| Crystal | Space group | Theory | Energy above the convex hull [meV atom⁻¹] | Cohesive energy [eV/atom] | ρ [g/cm3] |
|---|---|---|---|---|---|
| orthorhombic Ce<sub>2</sub>K<sub>2</sub>Se<sub>5</sub> | Cmce | r2SCAN+rVV10 | 55 | 4.43 | 4.94 |